Simulation summary

As on In's site near the interface of HfO2 on In-terminated InAs(001), 6.7 Å into the InAs from interface 2, the lower cation-terminated (001) face of InAs against HfO2, at a site bonded to 4 As; r2SCAN meta-GGA (remark: one site in one model; shallow levels aren't counted); equilibrium defect charge state across the full band gap of InAs: 2 e